DFT results

When Al(C2H5)3 adsorbed on Al-terminated RuAl(100) is calculated with optB88-vdW//rev-vdW-DF2 (remark: the same calculation in rev-vdW-DF2 missed its lab check), the E_ads (negative if bound) is -1.69 eV and the formation energy, ΔE_form, using solid Al, CH4 gas and H2 gas as references is 2.51 eV. When aniline adsorbed on Si(100)-(2×1), with one OH and one H on each dimer, and every OH on the same side of the row (0.85 intact molecules per nm²) is calculated with r²SCAN+rVV10 (remark: not checked against measurements), the adsorption energy E_ads (negative = exothermic) is -0.77 eV. We ran rev-vdW-DF2//r²SCAN+rVV10 on atomic N adsorbed on hydroxylated hexagonal La2O3(0001), with 10.0 OH per nm² (coverage 0.83 per nm²) (remark: not checked against measurements; one of several forms of this termination; the surface is metastable, as it has a lower form; a bond of the surface opens) and found that its adsorption energy E_ads (negative = exothermic) is -2.29 eV and its energy of adsorption from half an isolated N2 molecule is 2.87 eV. When Cr(CO)6 on am-SiO2 with a surface OH concentration of 4.1×10¹⁴ cm⁻² (0.69 intact molecules per nm²) is calculated with HSE06-D3//r²SCAN+rVV10 (remark: the same calculation in r2SCAN+rVV10 missed its lab check; one small patch, and a learned potential made the glass; the surface is metastable, as it has a lower form), the adsorption energy E_ads (negative = exothermic) is -0.83 eV. When Zr(NMe2)4 adsorbed on bare W(110) (coverage 0.88 per nm², intact) is calculated with r²SCAN+rVV10 (remark: this method missed its lab check; at best metastable, as a reacted form is lower in r2SCAN+rVV10), the adsorption energy E_ads (negative = exothermic) is -4.16 eV. When CF4 adsorbate on a clean MgO(100) substrate (0.71 intact molecules per nm²) is calculated with rev-vdW-DF2//r²SCAN+rVV10 (remark: not checked against measurements), the adsorption energy E_ads (negative = exothermic) is -0.15 eV. We ran rev-vdW-DF2//r²SCAN+rVV10 on atomic F adsorbed on amorphous Al2O3 with 7.2 F per nm² (surface coverage 0.90 /nm²) (remark: not checked against measurements; one small patch, and a learned potential made the glass; the surface is metastable, as it has a lower form; a bond of the surface opens) and found that its adsorption energy E_ads (negative = exothermic) is -2.77 eV and its energy of adsorption from half an isolated F2 molecule is -1.59 eV. When SiClI3 surface species on a NiSi2(111) slab with silicon termination is calculated with optB88-vdW//rev-vdW-DF2 (remark: the same calculation in rev-vdW-DF2 missed its lab check), the E_ads (negative if bound) is -0.85 eV and the formation energy referenced to gas-phase HCl, SiH4, HI and H2 is -3.68 eV. When AlH(CH3)Cl on Al/Co-terminated CoAl(110) is calculated with RPBE//rev-vdW-DF2 (remark: the same calculation in rev-vdW-DF2 missed its lab check; some starts fell apart, so it may be short-lived), the E_ads (negative if bound) is -1.96 eV and the formation energy (reference phases: Al(s), CH4(g), HCl(g), H2(g)) is -1.95 eV. We ran ωB97M-V//r²SCAN+rVV10 on H2S on am-Ta2O5 with a surface OH concentration of 4.7×10¹⁴ cm⁻² (0.79 intact molecules per nm²) (remark: not checked against measurements; one small patch, and a learned potential made the glass; the surface is metastable, as it has a lower form) and found that its adsorption energy E_ads (negative = exothermic) is -0.60 eV. We ran r²SCAN+rVV10 on AlCl3 on the (111) face of fluorinated bixbyite Y2O3 with 3.1 bridging F/nm² (0.52 intact molecules per nm²) (remark: not checked against measurements; counts from the monomer, though the vapour can be largely dimers) and found that its adsorption energy E_ads (negative = exothermic) is -3.61 eV. When HexSH adsorbed on Ru(0001), with a full layer of H in fcc hollows (0.99 intact molecules per nm²) is calculated with rev-vdW-DF2 (remark: not checked against measurements), the adsorption energy E_ads (negative = exothermic) is -0.70 eV. We ran ωB97M-V//r²SCAN+rVV10 on InEt3 adsorbed on bare β-Ga2O3(010) (coverage 0.73 per nm², intact) (remark: not checked against measurements; partly dissociated, with a bond stretched by over 18%; the surface is metastable, as it has a lower form; at best metastable, as a reacted form is lower in r2SCAN+rVV10; a bond of the surface opens) and found that its adsorption energy E_ads (negative = exothermic) is -2.52 eV. When TiCl4 adsorbed on bare diamond(100), with symmetric dimers (2×1) (coverage 0.99 per nm², intact) is calculated with RPBE-D3//r²SCAN+rVV10 (remark: the same calculation in r2SCAN+rVV10 missed its lab check; partly dissociated, with a bond stretched by over 18%), the adsorption energy E_ads (negative = exothermic) is -1.36 eV. When BuOH adsorbed on bare Cu2O(111) (coverage 0.81 per nm², intact) is calculated with rev-vdW-DF2//r²SCAN+rVV10, the adsorption energy E_ads (negative = exothermic) is -1.29 eV. We ran rev-vdW-DF2//r²SCAN+rVV10 on MeOH adsorbed on GaN(0001), with NH2 on three in four of the top Ga atoms and NH3 on the rest (coverage 0.95 per nm², intact) (remark: not checked against measurements; the slab has an unscreened polarization field) and found that its adsorption energy E_ads (negative = exothermic) is -0.38 eV.